Simulation summary

NaCl-type potassium hydride by GW (G0W0@PBE) → calculated E_gap 5.9 eV
SrIrBN in P4/nmm, tetragonal, (100) surface plane, 5.6 Å film by HSE12 → calculated E_gap 0.0 eV
CsGaCl3 in P-1, (010) surface, 19.9 Å film by HISS+SOC → calculated E_gap 5.6 eV
SrCaAu₂Sn₂ in P3̄m1, trigonal by HSE12s → calculated E_gap 0.0 eV